DFT results

Q: What does PBEsol on r2SCAN geometries give for dissolved Nb in Mo2C (Pbcn) (rich limits set by the pure elements or spontaneous vacancies, ignoring other compounds) (remark: not checked against measurements)?
A: The equilibrium activation energy of diffusion as an interstitial, from its most stable site (Mo-rich) is 7.22 eV and the equilibrium activation energy of diffusion as an interstitial, from its most stable site (C-rich) is 7.52 eV.